Simulation summary

With r2SCAN+U, we obtain for the titanium tantalum oxide Ti₂₂Ta₂O₄₉ (Pmm2) a calculated E_gap of 1.71 eV.
Calculations on the cesium terbium sulfide CsTbS₂ (R3̄m) with hybrid DFT (HSE06) (remark: 4f levels left out) yield a calculated E_gap of 2.99 eV.
Calculations on the lanthanum neodymium oxide La₅Nd₃O₁₂ (I2₁2₁2₁) with hybrid DFT (HSE06) (remark: 4f levels left out) yield a calculated E_gap of 4.81 eV.
With r2SCAN+U, we obtain for CoTi₂O₁₀P₂ (P2₁/c) a calculated E_gap of 3.12 eV.